DFT results

At the r²SCAN ΔSCF on r²SCAN+rVV10 geometries level, a surface Ir atom (bonded to 9 Ir, and to Mo of the adsorbate; level with the adsorbate-free surface's top heavy atom) beside intact adsorbed MoOCl4 on clean (111) surface of iridium (surface concentration Γ = 0.98 nm⁻²) (remark: its lab check passed, but had no case like this; partly dissociated, with a bond stretched by over 18%; at best metastable, as a reacted form is lower) shows a core-level Ir 4f7/2 binding energy (from the Fermi level, calibrated to one measured line) of 60.55 eV, a core-level Ir 4f7/2 binding-energy shift (relative to the substrate's own line) of -0.26 eV, an initial-state part of the Ir 4f7/2 shift (relative to the substrate's own line) of -0.40 eV and a final-state (screening) part of the Ir 4f7/2 shift (relative to the substrate's own line) of 0.14 eV.